| Compound | Case | Method | Remark | Defect charge q stable over the whole GaN bandgap [e] |
|---|---|---|---|---|
| interstitial hydrogen close to the interface between Al2SiO5 and GaN(0001) | 5.1 Å into the GaN from interface 2, the N face, (000-1), of GaN against Al2SiO5, bonded to 1 N at charge +1, bonded to 3 Ga at charge -1 | r2SCAN meta-GGA | one site in one model; shallow levels aren't counted | 1 |
| interstitial hydrogen close to the interface between SiO2 and GaN(1-100) | 1.3 Å into the GaN from interface 2, bonded to 1 N at charge +1, bonded to 3 Ga at charge -1 | r2SCAN meta-GGA | one site in one model; shallow levels aren't counted | 1 |